Computed values

crystal	system	theory	remark	result
Si(100)-(2×1) with two H per dimer, one on each dimer atom	reaction BCl3 → BCl2* + Cl* (opening one of the surface's Si-Si bonds), 1.18 nm² cell	HSE06-D3(BJ)//r²SCAN+rVV10	not checked against measurements	reaction energy (from the separated reactants to the adsorbed products, with the surface annealed) -0.30 eV
bare (111) face of copper	reaction Hf(NMe2)4 → Hf(NMe2)3* + NMe2* (Hf(NMe2)4 = tetrakis(dimethylamido)hafnium) at a full inhibitor layer of diethyl sulfide (bound by Et2S → C4H9S* + ½ H2; 2.7 per nm²), 1.48 nm² cell	optB88-vdW//r²SCAN+rVV10	not checked against measurements; a product has no bond to the surface, and might desorb; the inhibitors move aside, over an unknown barrier	reaction energy (from the separated reactants to the adsorbed products) 0.11 eV
OH-terminated amorphous HfO2 (6.7 OH nm⁻²)	reaction MoO2Br2 → MoO2Br* + Br*, 1.19 nm² cell	rev-vdW-DF2//r²SCAN+rVV10	not checked against measurements; one patch of a glass that a learned potential made; other bonds change too	reaction energy (from the separated reactants to the adsorbed products) -1.37 eV
I-covered Co(0001) (4.8 I atoms per nm² on the terrace)	etch step *CoI + *I → CoI2(g) (the Co is an adatom, and takes I from the terrace), 0.84 nm² cell	r²SCAN+rVV10	not checked against measurements; another form of the site takes a further ligand with no barrier; other bonds change too; the open-shell product is less sure	reaction energy (to the separated products) 2.71 eV